DFT results

At the PET-OMAD-S (machine-learned potential) level, the Os-Ga compound OsGa3 [P42/mnm, #136] shows a volume of 17.7 Å³ per atom.

According to PET-OMat-S (machine-learned potential), the Re-Fe-Pd compound ReFePd [P3m1, #156] (remark: not the ground state; without LO-TO splitting) has a highest Γ-point phonon frequency of 270 1/cm.

According to hybrid DFT (HSE06), tantalum molybdenum nitride (TaMoN2) [Pmm2, #25] has a polycrystalline transverse sound velocity of 4.121 km/s and a Debye temperature ΘD from the average sound velocity of 627.8 K.

At the DFT (PBEsol) level, cadmium mercury sulfide (Cd2HgS3) [Cmc21, #36] (remark: without LO-TO splitting) shows a highest Γ-point phonon frequency of 295 1/cm.

At the WC level, K2MgCdAs2 [P-4m2] shows a volume of 26.5 Å³ per atom.

According to HSE03, TiMoC2 [R3m] (remark: without LO-TO splitting) has a highest Γ-point phonon frequency of 762 1/cm.

At the DFT-LDA level, barium strontium silver sulfide (BaSrAg4S4) [C2/m, #12] shows a highest Gamma-point phonon wavenumber of the calculated cell of 281.9 1/cm and a mixing energy relative to SrAg2S2 and BaAg2S2 in the P-3m1 structure of 6.868 meV atom⁻¹.

At the DFT-LDA level, Mo2SSeTe2 [R3m, #160] (+1.2% (0001) biaxial strain) shows a volume of 21.4 Å³ per atom.

According to MN15, Cd4HgSSe4 [R3m, #160] has a calculated lowest direct band-gap energy E_dir of 2.029 eV.

According to hybrid DFT (HSE06), the Ba-Zn-Cd-Sn compound Ba2ZnCdSn2 [C2/m, #12] has an electronic DOS in a window of about ±0.4 eV centered on the Fermi energy of 0.222 states/eV per atom.

According to hybrid DFT (HSE06), B7NP6 [I-4m2] (-3.6% uniaxial strain along [001], other dimensions held) has a calculated band gap Eg of 1.12 eV.

At the DFT (PBEsol) level, CeCoGe3 [I4mm] shows an electronic DOS in a window of about ±0.2 eV centered on the Fermi energy of 1.289 states/eV per atom.

At the DFT (r2SCAN) level, ordered Cs1.5Rb0.5S [P-4m2, #115] (remark: without LO-TO splitting) shows a highest Γ-point phonon frequency of 176 1/cm.

According to DFT (PBEsol), the Hf-Zr-Ga-Al compound Hf2ZrGa3Al6 [Fmmm, #69] (at 4 gigapascals) has an electronic DOS in a window of about ±0.4 eV centered on the Fermi energy of 0.307 states/eV per atom.

At the hybrid DFT (HSE06) level, TaCoGe [P4/nmm] (+1.5% uniaxial strain along [001]) shows a calculated band gap Eg of 0.00 eV.

According to DFT (r2SCAN), the Hf-V-Pt compound Hf2V3Pt [R-3m, #166] (uniaxially strained by +0.75% along [0001]) has a volume of 16.3 Å³ per atom.

At the EV93 level, Rb2MgI3Cl [Immm, #71] shows an ε∞ (isotropic average) of 3.034 and a directionally averaged long-wavelength refractive index of 1.742.

According to PET-MAD-S 1.6 (machine-learned potential), magnesium strontium fluoride (MgSrF2) [R-3m, #166] has a formation energy per atom of -2.52 eV atom⁻¹.

At the GW (G₀W₀@HSE06) level, potassium barium arsenide (KBaAs) [P63/mmc, #194] shows a calculated lowest direct band-gap energy E_dir of 1.452 eV.

At the r²SCAN+rVV10 level, strontium manganese fluoride (SrMnF6) [R-3m, #166] (remark: doubtful) shows an effective mass of electrons of 2.16 m_e.

At the MACE-MPA-0 (machine-learned potential) level, the Ca-Zn-Cu compound CaZnCu [P4/nmm, #129] shows a wavenumber of the lowest-lying optical phonon at the Brillouin zone centre (negative if imaginary) of 81.11 1/cm.

At the DFT-LDA level, KNaCa2F2Br4 [Amm2, #38] shows a calculated lowest direct band-gap energy E_dir of 4.190 eV.

At the DFT (PBEsol) level, strontium platinum phosphide (SrPtP2) [P2/m, #10] shows a ρ of 6.774 g/cc, an average nearest-neighbour interatomic distance of 2.468 Å, a length of lattice vector a of 4.501 Å, a b of 3.894 Å, a c-axis length of 4.851 Å and a conventional unit-cell parameter β of 96.42 °.

At the DFT (r2SCAN) level, hafnium zirconium tantalum germanide (HfZrTa2Ge2) [I4mm, #107] (uniaxially strained by +1% along [110]) shows an electronic DOS in a window of about ±0.2 eV centered on the Fermi energy of 0.404 states/eV per atom, an E_strain of 1.897 meV atom⁻¹ and a σ_uniaxial (tensile > 0) of 3.148 GPa.

According to G0W0+BSE, pentalithium aluminate [P2/m, #10] has an EB of the lowest-lying direct exciton of 0.998 eV, a first bright exciton energy EX of 7.039 eV and a n_BSE(589 nm) of 1.730.

According to DFT (r2SCAN), yttrium gold selenide (YAuSe2) [R-3m, #166] has a volume of 30.3 Å³ per atom.

According to DFT (r2SCAN), In3AlP4 [R3m] has a volume of 24.4 Å³ per atom.

According to DFT (r2SCAN), Be4Zn4S7Se [P3m1, #156] has a ρ of 3.595 g/cc, an average nearest-neighbour interatomic distance of 2.193 Å, a length of lattice vector a of 3.649 Å, a c-axis length of 24.08 Å and an average of the 4 shortest interatomic distances from the Be site of 2.193 Å.

According to GFN1-xTB (tight binding), InAl3PAs3 [Pmm2, #25] (at 4 gigapascals) has a volume of 21.5 Å³ per atom.

At the vdW-DF3-opt1 level, Pb4F4I3Br [I4mm, #107] shows a harmonic mean of the directional hole effective masses of 0.752 m_e.

According to hybrid DFT (HSE06), ordered In0.25Al0.75Sb [Pmm2, #25] (remark: without LO-TO splitting) has a highest Γ-point phonon frequency of 333 1/cm.

According to hybrid DFT (HSE06), Ca3VO4 [Cmmm] (remark: not the ground state) has a volume of 12.7 Å³ per atom.